Relaxed structures from a DFT study of interstitial Ni at the Ga core of the Lomer edge dislocation in GaP (F-43m)

They can include metastable forms and reference structures, such as a clean host or a free molecule. Learned potentials proposed many of the starting structures, and made any amorphous part.

The defect in the dipole's cell (Ga280NiP280, charge -2), relaxed in r2SCAN:
561
Lattice="19.1433 -19.3605 -1.9294 19.1434 19.3605 1.9258 0 0 15.4207" pbc="T T T"
Ga 19.141 -17.297 -0.002
P 21.151 -15.914 -0.003
P 17.36 -15.841 -0.001
Ga 19.655 -11.755 0
Ga 23.479 -11.804 0.001
Ga 15.903 -11.664 -0.001
Ga 12.141 -11.508 -0.001
P 25.471 -10.456 0.006
P 21.59 -10.375 0
P 14.071 -10.254 -0.001
P 17.814 -10.325 -0.001
P 10.205 -10.248 -0.001
Ga 8.29 -6.406 -0.001
Ga 12.118 -6.407 -0.001
Ga 15.875 -6.302 -0.001
Ga 19.609 -6.219 -0.001
Ga 23.47 -6.207 -0.001
Ga 27.393 -6.157 -0.002
Ga 31.309 -6.159 -0.003
P 10.205 -5.154 -0.001
P 6.456 -5.013 -0.001
P 13.956 -5.015 -0.001
P 17.67 -4.842 -0.001
P 21.486 -4.828 -0.002
P 25.376 -4.781 -0.001
P 33.326 -4.781 -0.003
P 29.352 -4.707 -0.003
Ga 8.976 -1.153 -0.001
Ga 11.416 -1.168 -0.001
Ga 5.287 -0.794 0
Ga 15.222 -0.847 -0.001
Ga 1.439 -0.711 0
Ga 18.996 -0.718 -0.002
Ga 22.87 -0.671 -0.002
Ga 35.84 -0.667 -0.004
Ga 26.788 -0.59 -0.003
Ga 31.914 -0.588 -0.002
P 10.067 2.945 1.777
P 18.766 -18.644 1.926
Ga 17.588 -14.49 1.926
Ga 21.382 -14.55 1.925
P 23.393 -13.204 1.925
P 19.543 -13.118 1.927
P 15.831 -12.986 1.927
Ga 10.205 -8.958 1.927
Ga 14.066 -8.962 1.927
Ga 17.824 -8.987 1.927
Ga 21.606 -8.99 1.929
Ga 25.48 -9.035 1.932
P 8.271 -7.695 1.927
P 12.139 -7.696 1.927
P 15.945 -7.617 1.927
P 19.694 -7.586 1.928
P 23.537 -7.61 1.93
P 27.414 -7.593 1.927
Ga 10.203 -3.874 1.925
Ga 6.571 -3.699 1.923
Ga 13.836 -3.703 1.922
Ga 17.497 -3.494 1.933
Ga 21.316 -3.452 1.927
Ga 25.257 -3.377 1.927
Ga 33.447 -3.375 1.925
Ga 29.351 -3.262 1.926
P 8.452 -2.414 1.921
P 11.955 -2.417 1.923
P 4.899 -2.127 1.93
P 15.526 -2.146 1.946
P 19.309 -2.067 1.928
P 23.173 -2.037 1.927
P 35.533 -2.035 1.924
P 27.175 -1.932 1.925
P 31.528 -1.931 1.926
Ga 12.78 1.78 1.905
Ga 7.79 1.857 1.899
Ga 3.844 2.017 1.925
Ga 16.6 2.016 1.932
Ga 20.428 2.063 1.926
Ga 24.17 2.128 1.924
Ga 34.534 2.128 1.925
Ga 27.701 2.558 1.926
Ga 30.999 2.558 1.924
P 5.926 3.337 1.921
P 14.53 3.345 1.931
P 18.423 3.451 1.927
P 22.202 3.524 1.925
P 25.764 3.773 1.924
P 32.937 3.772 1.925
P 29.35 4.112 1.925
Ga 8.241 7.426 1.938
Ga 12.143 7.398 1.92
Ga 16.068 7.552 1.926
Ga 19.895 7.608 1.926
Ga 23.649 7.698 1.925
Ga 27.412 7.853 1.925
P 10.201 8.861 1.928
P 14.065 8.883 1.927
P 17.958 8.984 1.926
P 21.738 9.036 1.926
P 25.482 9.107 1.925
Ga 19.951 13.146 1.926
Ga 23.68 13.062 1.925
Ga 16.087 13.152 1.927
P 18.072 14.533 1.926
P 21.889 14.525 1.926
P 25.494 -10.484 3.849
Ga 8.986 -1.167 3.847
Ga 11.41 -1.172 3.846
P 7.401 0.524 3.837
Ga 10.215 4.372 3.793
Ga 6.136 4.71 3.849
P 8.25 5.933 3.834
P 12.167 5.928 3.833
Ga 19.153 -17.296 3.853
P 21.172 -15.917 3.852
P 17.369 -15.841 3.854
Ga 19.661 -11.756 3.854
Ga 23.489 -11.812 3.853
Ga 15.906 -11.664 3.854
Ga 12.142 -11.507 3.855
P 21.599 -10.38 3.855
P 14.073 -10.254 3.855
P 17.818 -10.327 3.854
P 10.206 -10.248 3.855
Ga 8.291 -6.404 3.855
Ga 12.118 -6.404 3.854
Ga 15.872 -6.3 3.854
Ga 19.61 -6.22 3.857
Ga 23.471 -6.208 3.857
Ga 27.395 -6.159 3.855
Ga 31.309 -6.16 3.854
P 10.205 -5.15 3.854
P 6.458 -5.01 3.852
P 13.954 -5.011 3.852
P 17.671 -4.844 3.86
P 21.486 -4.828 3.856
P 25.377 -4.782 3.855
P 33.326 -4.782 3.852
P 29.353 -4.708 3.854
Ga 5.306 -0.782 3.854
Ga 15.116 -0.788 3.862
Ga 1.446 -0.709 3.855
Ga 18.976 -0.713 3.855
Ga 22.862 -0.668 3.854
Ga 35.843 -0.666 3.852
Ga 26.785 -0.589 3.851
Ga 31.916 -0.587 3.853
P 13.013 0.504 3.86
P 3.497 0.669 3.854
P 16.922 0.665 3.857
P 20.796 0.715 3.855
P 24.662 0.808 3.853
P 34.041 0.807 3.854
P 28.233 1.285 3.853
P 30.466 1.285 3.851
Ga 14.285 4.715 3.86
Ga 18.178 4.812 3.856
Ga 21.967 4.873 3.853
Ga 25.66 5.091 3.852
Ga 33.039 5.09 3.853
Ga 29.349 5.354 3.853
P 16.167 6.159 3.856
P 20.013 6.246 3.854
P 23.725 6.376 3.853
P 27.42 6.573 3.853
P 31.279 6.572 3.853
Ga 10.207 10.305 3.854
Ga 14.068 10.314 3.855
Ga 17.948 10.371 3.854
Ga 21.73 10.375 3.853
Ga 25.488 10.399 3.853
P 16.013 11.744 3.855
P 23.61 11.745 3.853
P 12.143 11.765 3.855
P 19.86 11.776 3.854
Ga 18.247 15.911 3.855
Ga 22.074 15.882 3.855
P 20.252 17.297 3.854
P 18.771 -18.643 5.78
Ga 21.388 -14.551 5.78
Ga 17.591 -14.49 5.782
P 23.401 -13.208 5.78
P 19.547 -13.12 5.781
P 15.833 -12.987 5.782
Ga 25.492 -9.055 5.78
Ga 10.205 -8.957 5.782
Ga 14.065 -8.961 5.782
Ga 17.824 -8.987 5.781
Ga 21.61 -8.992 5.782
P 8.272 -7.693 5.783
P 12.139 -7.693 5.782
P 15.945 -7.616 5.781
P 19.697 -7.589 5.783
P 23.546 -7.621 5.781
P 27.417 -7.601 5.78
Ga 10.205 -3.866 5.778
Ga 6.572 -3.701 5.78
Ga 13.837 -3.703 5.78
Ga 17.483 -3.479 5.783
Ga 21.31 -3.448 5.781
Ga 25.256 -3.375 5.781
Ga 33.449 -3.375 5.779
Ga 29.351 -3.261 5.78
P 8.448 -2.413 5.776
P 11.962 -2.413 5.776
P 4.905 -2.123 5.781
P 15.51 -2.129 5.785
P 19.303 -2.063 5.782
P 23.169 -2.035 5.782
P 35.534 -2.034 5.779
P 27.175 -1.931 5.78
P 31.528 -1.931 5.781
Ga 7.84 1.821 5.774
Ga 12.564 1.831 5.781
Ga 3.87 2.015 5.781
Ga 16.546 2.016 5.782
Ga 20.407 2.064 5.781
Ga 24.158 2.129 5.779
Ga 34.54 2.129 5.781
Ga 27.697 2.557 5.781
Ga 31 2.558 5.779
P 10.209 2.954 5.768
P 5.978 3.327 5.779
P 14.437 3.324 5.781
P 18.387 3.444 5.782
P 22.186 3.523 5.78
P 25.758 3.771 5.78
P 32.94 3.771 5.781
P 29.349 4.11 5.78
Ga 8.272 7.379 5.771
Ga 12.141 7.379 5.772
Ga 16.07 7.551 5.783
Ga 19.896 7.607 5.781
Ga 23.65 7.698 5.781
Ga 27.412 7.854 5.78
P 10.207 8.848 5.777
P 14.062 8.873 5.778
P 17.958 8.983 5.782
P 21.738 9.036 5.781
P 25.483 9.107 5.781
Ga 19.951 13.146 5.782
Ga 23.682 13.063 5.779
Ga 16.086 13.15 5.783
P 18.071 14.533 5.782
P 21.889 14.524 5.782
Ga 19.153 -17.296 7.708
P 21.172 -15.917 7.708
P 17.369 -15.841 7.709
Ga 19.66 -11.756 7.708
Ga 23.489 -11.812 7.707
Ga 15.905 -11.664 7.709
Ga 12.142 -11.507 7.709
P 25.494 -10.484 7.711
P 21.599 -10.381 7.708
P 14.072 -10.254 7.709
P 17.817 -10.327 7.708
P 10.206 -10.248 7.709
Ga 8.293 -6.401 7.709
Ga 12.117 -6.401 7.709
Ga 15.872 -6.299 7.709
Ga 19.606 -6.216 7.707
Ga 23.47 -6.208 7.704
Ga 27.394 -6.159 7.705
Ga 31.309 -6.161 7.706
P 10.205 -5.143 7.709
P 6.457 -5.01 7.71
P 13.954 -5.011 7.709
P 17.667 -4.838 7.708
P 21.484 -4.827 7.706
P 25.376 -4.782 7.707
P 33.326 -4.782 7.706
P 29.352 -4.708 7.705
Ga 8.992 -1.18 7.709
Ga 11.416 -1.179 7.709
Ga 5.308 -0.788 7.71
Ga 15.104 -0.786 7.709
Ga 1.449 -0.709 7.71
Ga 18.967 -0.709 7.708
Ga 22.859 -0.667 7.708
Ga 35.846 -0.666 7.707
Ga 26.783 -0.589 7.707
Ga 31.917 -0.587 7.709
P 7.412 0.514 7.71
P 13 0.513 7.709
P 3.505 0.669 7.71
P 16.91 0.668 7.708
P 20.789 0.716 7.709
P 24.658 0.809 7.706
P 34.043 0.808 7.708
P 28.232 1.285 7.709
P 30.466 1.285 7.707
Ga 10.207 4.425 7.71
Ga 6.144 4.705 7.71
Ga 14.271 4.708 7.709
Ga 18.171 4.811 7.709
Ga 21.964 4.873 7.708
Ga 25.658 5.091 7.707
Ga 33.04 5.09 7.708
Ga 29.349 5.354 7.707
P 8.247 5.944 7.71
P 12.166 5.943 7.709
P 16.158 6.153 7.709
P 20.009 6.244 7.708
P 23.722 6.375 7.708
P 27.419 6.572 7.707
P 31.279 6.572 7.708
Ga 10.208 10.294 7.709
Ga 14.065 10.305 7.71
Ga 17.949 10.372 7.708
Ga 21.732 10.376 7.708
Ga 25.489 10.401 7.708
P 16.01 11.74 7.709
P 23.611 11.747 7.707
P 12.142 11.759 7.709
P 19.861 11.776 7.709
Ga 18.249 15.912 7.709
Ga 22.077 15.885 7.708
P 20.255 17.299 7.709
P 18.766 -18.644 9.635
Ga 21.382 -14.55 9.636
Ga 17.588 -14.49 9.637
P 23.393 -13.204 9.635
P 19.543 -13.119 9.636
P 15.831 -12.986 9.636
Ga 10.205 -8.957 9.636
Ga 14.064 -8.961 9.636
Ga 17.823 -8.986 9.635
Ga 21.606 -8.99 9.633
Ga 25.48 -9.035 9.627
P 8.272 -7.693 9.636
P 12.138 -7.693 9.636
P 15.943 -7.615 9.636
P 19.694 -7.587 9.633
P 23.537 -7.61 9.631
P 27.414 -7.593 9.633
Ga 10.205 -3.866 9.64
Ga 6.572 -3.702 9.639
Ga 13.838 -3.703 9.638
Ga 17.484 -3.479 9.634
Ga 21.311 -3.45 9.634
Ga 25.255 -3.376 9.634
Ga 33.448 -3.375 9.633
Ga 29.351 -3.262 9.634
P 8.448 -2.413 9.642
P 11.963 -2.413 9.642
P 4.905 -2.123 9.639
P 15.51 -2.13 9.633
P 19.304 -2.064 9.634
P 23.169 -2.036 9.635
P 35.534 -2.034 9.633
P 27.174 -1.931 9.634
P 31.528 -1.931 9.635
Ga 7.84 1.821 9.645
Ga 12.565 1.831 9.636
Ga 3.87 2.015 9.64
Ga 16.547 2.015 9.634
Ga 20.407 2.063 9.636
Ga 24.16 2.128 9.634
Ga 34.539 2.128 9.636
Ga 27.698 2.558 9.636
Ga 31 2.558 9.634
P 5.978 3.327 9.64
P 14.437 3.324 9.636
P 18.388 3.443 9.636
P 22.187 3.522 9.635
P 25.759 3.772 9.634
P 32.94 3.771 9.635
P 29.349 4.11 9.635
Ga 8.272 7.379 9.648
Ga 12.141 7.379 9.647
Ga 16.07 7.551 9.635
Ga 19.896 7.608 9.634
Ga 23.649 7.698 9.635
Ga 27.412 7.854 9.635
P 10.207 8.848 9.642
P 14.062 8.873 9.641
P 17.958 8.983 9.635
P 21.738 9.037 9.635
P 25.483 9.107 9.635
Ga 19.952 13.147 9.636
Ga 23.682 13.063 9.635
Ga 16.086 13.15 9.636
P 18.072 14.533 9.636
P 21.89 14.526 9.636
P 10.209 2.954 9.651
Ga 19.141 -17.297 11.563
P 21.151 -15.914 11.563
P 17.361 -15.84 11.564
Ga 19.655 -11.755 11.563
Ga 23.479 -11.804 11.559
Ga 15.903 -11.664 11.563
Ga 12.141 -11.507 11.564
P 25.471 -10.456 11.553
P 21.59 -10.375 11.561
P 14.071 -10.254 11.563
P 17.814 -10.325 11.563
P 10.205 -10.248 11.564
Ga 8.291 -6.405 11.564
Ga 12.118 -6.405 11.564
Ga 15.872 -6.3 11.564
Ga 19.609 -6.22 11.56
Ga 23.47 -6.207 11.561
Ga 27.393 -6.157 11.562
Ga 31.309 -6.158 11.563
P 10.204 -5.151 11.564
P 6.458 -5.01 11.567
P 13.954 -5.012 11.566
P 17.671 -4.844 11.557
P 21.485 -4.828 11.561
P 25.375 -4.781 11.562
P 33.326 -4.781 11.561
P 29.352 -4.707 11.563
Ga 8.986 -1.167 11.571
Ga 11.41 -1.172 11.572
Ga 5.306 -0.782 11.566
Ga 15.117 -0.789 11.555
Ga 1.446 -0.71 11.565
Ga 18.976 -0.713 11.561
Ga 22.863 -0.669 11.563
Ga 35.843 -0.666 11.561
Ga 26.784 -0.59 11.561
Ga 31.916 -0.588 11.563
P 7.401 0.524 11.582
P 13.014 0.503 11.558
P 3.497 0.669 11.567
P 16.923 0.664 11.559
P 20.796 0.715 11.563
P 24.661 0.808 11.562
P 34.041 0.807 11.563
P 28.233 1.284 11.563
P 30.466 1.285 11.561
Ga 10.215 4.371 11.626
Ga 6.136 4.71 11.57
Ga 14.285 4.714 11.557
Ga 18.178 4.812 11.562
Ga 21.967 4.873 11.562
Ga 25.66 5.091 11.562
Ga 33.039 5.09 11.563
Ga 29.349 5.354 11.563
P 8.25 5.933 11.585
P 12.167 5.927 11.585
P 16.167 6.159 11.562
P 20.014 6.246 11.561
P 23.725 6.376 11.562
P 27.42 6.572 11.562
P 31.278 6.572 11.563
Ga 10.206 10.305 11.564
Ga 14.069 10.314 11.564
Ga 17.948 10.371 11.563
Ga 21.731 10.376 11.563
Ga 25.489 10.4 11.562
P 16.013 11.744 11.563
P 23.611 11.747 11.563
P 12.143 11.765 11.564
P 19.86 11.776 11.563
Ga 18.249 15.912 11.563
Ga 22.077 15.885 11.563
P 20.255 17.299 11.563
P 18.761 -18.645 13.491
Ga 17.582 -14.49 13.492
Ga 21.369 -14.547 13.491
P 23.37 -13.191 13.49
P 19.534 -13.115 13.492
P 15.827 -12.985 13.492
Ga 10.205 -8.959 13.492
Ga 14.065 -8.962 13.492
Ga 17.824 -8.988 13.491
Ga 21.605 -8.99 13.491
Ga 25.481 -9.036 13.49
P 8.271 -7.695 13.492
P 12.139 -7.696 13.492
P 15.944 -7.617 13.491
P 19.694 -7.586 13.49
P 23.537 -7.611 13.49
P 27.412 -7.592 13.49
Ga 10.203 -3.874 13.493
Ga 6.571 -3.699 13.496
Ga 13.836 -3.703 13.496
Ga 17.497 -3.494 13.485
Ga 21.316 -3.452 13.49
Ga 25.257 -3.377 13.491
Ga 33.448 -3.376 13.489
Ga 29.351 -3.262 13.49
P 8.452 -2.414 13.497
P 11.956 -2.417 13.495
P 4.899 -2.127 13.49
P 15.526 -2.146 13.472
P 19.309 -2.067 13.488
P 23.173 -2.037 13.49
P 35.533 -2.034 13.489
P 27.176 -1.932 13.489
P 31.527 -1.931 13.491
Ga 12.782 1.779 13.513
Ga 7.79 1.858 13.521
Ga 3.844 2.017 13.496
Ga 16.6 2.016 13.484
Ga 20.428 2.062 13.491
Ga 24.167 2.128 13.49
Ga 34.534 2.128 13.491
Ga 27.7 2.557 13.491
Ga 30.999 2.557 13.489
P 5.926 3.337 13.498
P 14.531 3.345 13.486
P 18.423 3.451 13.492
P 22.2 3.525 13.49
P 25.763 3.772 13.49
P 32.938 3.772 13.491
P 29.35 4.11 13.49
Ga 8.241 7.426 13.481
Ga 12.143 7.398 13.498
Ga 16.069 7.552 13.492
Ga 19.896 7.608 13.49
Ga 23.65 7.698 13.49
Ga 27.412 7.854 13.49
P 10.201 8.861 13.491
P 14.065 8.883 13.492
P 17.958 8.983 13.491
P 21.738 9.036 13.49
P 25.482 9.107 13.489
Ga 19.951 13.145 13.49
Ga 23.682 13.063 13.491
Ga 16.087 13.152 13.491
P 18.072 14.533 13.491
P 21.889 14.524 13.49
P 10.065 2.946 13.642
P 13.101 0.43 15.419
P 7.362 0.507 15.42
P 3.485 0.665 15.421
P 16.954 0.675 15.418
P 20.81 0.715 15.419
P 24.668 0.807 15.417
P 34.038 0.806 15.418
P 28.234 1.285 15.419
P 30.467 1.285 15.417
Ni 11.293 1.944 15.416
Ga 10.094 4.537 15.42
Ga 6.105 4.726 15.42
Ga 14.266 4.709 15.419
Ga 18.175 4.814 15.419
Ga 21.968 4.873 15.418
Ga 25.659 5.091 15.417
Ga 33.036 5.09 15.418
Ga 29.348 5.355 15.417
P 8.17 6.031 15.42
P 12.145 5.951 15.419
P 16.156 6.157 15.42
P 20.012 6.247 15.418
P 23.724 6.377 15.418
P 27.419 6.573 15.417
P 31.277 6.573 15.418
Ga 10.204 10.307 15.42
Ga 14.069 10.315 15.42
Ga 17.948 10.372 15.418
Ga 21.73 10.375 15.418
Ga 25.488 10.399 15.418
P 16.013 11.745 15.419
P 23.61 11.745 15.418
P 12.142 11.765 15.42
P 19.86 11.776 15.419
Ga 18.247 15.911 15.419
Ga 22.074 15.881 15.417
P 20.252 17.297 15.418
